{"compound": "C16H24CoN6O12", "space_group": "P-1", "method": "r2SCAN+rVV10", "conduction-band effective mass at 7° from the a axis [mₑ]": 10, "me* at 9° from the ab-plane normal [mₑ]": 50}
{"compound": "Rb2Cd2PdCl8", "space_group": "C2/m", "method": "r2SCAN+rVV10", "electron effective mass along b [mₑ]": 1.1}
{"compound": "low-temperature tetragonal Pr2NiO4", "method": "r2SCAN+U", "effective mass of electrons in the (001) plane [mₑ]": 0.58, "electron effective mass along [001] [mₑ]": 0.87}
{"compound": "NiMnTi2O6", "space_group": "R3", "method": "r2SCAN+U", "effective mass of electrons in the (001) plane [mₑ]": 9.1, "electron effective mass along [001] [mₑ]": 42}
{"compound": "Na2Al2SnO6", "space_group": "P-31m", "method": "r²SCAN", "effective mass of electrons in the (001) plane [mₑ]": 0.40, "electron effective mass along [001] [mₑ]": 0.53}
{"compound": "Sr3FeNb2O9", "space_group": "P-1", "method": "r2SCAN+U", "electron effective mass along a direction 12° from [11−1] [mₑ]": 0.67, "electron effective mass along a direction 21° from [1−1−1] [mₑ]": 1.2, "electron effective mass along a direction 16° from [1−11] [mₑ]": 2.4}
{"compound": "Rb2Cd3Cl8", "space_group": "C2/m", "method": "r2SCAN+rVV10", "electron effective mass along b [mₑ]": 0.42, "electron effective mass along [001] [mₑ]": 0.48, "conduction-band effective mass along the bc-plane normal [mₑ]": 0.53}
{"compound": "Tl3CeU2Se6", "space_group": "C2/m", "method": "r2SCAN+rVV10", "electron effective mass along b [mₑ]": 17, "conduction-band effective mass at 15° from the a axis [mₑ]": 21, "me* at 15° from the ab-plane normal [mₑ]": 32}
{"compound": "BaHgPdF6", "space_group": "C2", "method": "r²SCAN", "me* at 15° from the (100) plane normal [mₑ]": 1.8, "electron effective mass along a direction 15° from [001] [mₑ]": 2.3, "electron effective mass along b [mₑ]": 3.0}
{"compound": "LiTlMoBr6", "space_group": "P-3", "method": "r2SCAN+U+rVV10", "effective mass of electrons in the (001) plane [mₑ]": 6.2, "electron effective mass along [001] [mₑ]": 2.7}
{"compound": "Lu5Re2O12", "space_group": "C2/m", "method": "r²SCAN", "electron effective mass along b [mₑ]": 0.46, "electron effective mass along a direction 2° from [001] [mₑ]": 1.8, "me* at 2° from the (100) plane normal [mₑ]": 22}
{"compound": "BaLaZnRuO6", "space_group": "P1", "method": "r²SCAN", "electron effective mass along a direction 14° from [001] [mₑ]": 2.8, "effective mass of electrons at an angle of 13° to the crystallographic b axis [mₑ]": 3.8, "me* at 2° from the (100) plane normal [mₑ]": 23}
{"compound": "C9H10N4O3", "space_group": "P-1", "method": "r2SCAN+rVV10", "conduction-band effective mass at 15° from the a axis [mₑ]": 2.6, "electron effective mass along a direction 2° from [111] [mₑ]": 7.8}
{"compound": "C16H16BrNO2", "space_group": "P-1", "method": "r2SCAN+rVV10", "me* at 6° from the (100) plane normal [mₑ]": 2.4, "electron effective mass along a direction 18° from [011] [mₑ]": 3.6, "effective mass of electrons at an angle of 20° to the crystallographic b axis [mₑ]": 12}
{"compound": "Rb2KWCl8", "space_group": "P-1", "method": "r2SCAN+U+rVV10", "electron effective mass along a direction 12° from [110] [mₑ]": 2.9, "me* at 24° from the (100) plane normal [mₑ]": 3.9, "electron effective mass perpendicular to the ab plane [mₑ]": 41}
{"compound": "Sc2BrCl3", "space_group": "C2/m", "method": "r2SCAN+rVV10", "electron effective mass along b [mₑ]": 0.87}
{"compound": "TlUH2F8", "space_group": "P-1", "method": "r2SCAN+rVV10", "electron effective mass along a direction 3° from [001] [mₑ]": 34}
{"compound": "magnesium selenide", "space_group": "I4/m", "method": "r2SCAN+rVV10", "effective mass of electrons in the (001) plane [mₑ]": 0.28, "electron effective mass along [001] [mₑ]": 0.27}
{"compound": "C8H8Ag2N6O7S", "space_group": "Cc", "method": "r2SCAN+rVV10", "electron effective mass along a direction 7° from [101] [mₑ]": 9.2, "electron effective mass along b [mₑ]": 12, "effective mass of electrons in the [10−1] direction [mₑ]": 14}
{"compound": "Cs2CaBr4", "space_group": "I4/mmm", "method": "r2SCAN+rVV10", "effective mass of electrons in the (001) plane [mₑ]": 0.38, "electron effective mass along [001] [mₑ]": 0.42}
{"compound": "Rb2PbO2", "space_group": "P-1", "method": "r2SCAN+rVV10", "electron effective mass along a direction 13° from [01−1] [mₑ]": 0.48, "electron effective mass along a direction 6° from [011] [mₑ]": 1.1, "me* at 6° from the (100) plane normal [mₑ]": 1.4}
{"compound": "HfP2S8", "space_group": "P-4n2", "method": "r2SCAN+rVV10", "effective mass of electrons in the (001) plane [mₑ]": 8.2, "electron effective mass along [001] [mₑ]": 0.96}
{"compound": "Ag2PtCl2F4", "space_group": "C2/m", "method": "r²SCAN", "conduction-band effective mass at 9° from the a axis [mₑ]": 0.64, "electron effective mass along b [mₑ]": 1.1, "me* at 9° from the ab-plane normal [mₑ]": 4.2}
{"compound": "C17H10Br2F2N6", "space_group": "P21/m", "method": "r2SCAN+rVV10", "electron effective mass me* along the a direction [mₑ]": 4.0, "electron effective mass perpendicular to the ab plane [mₑ]": 32}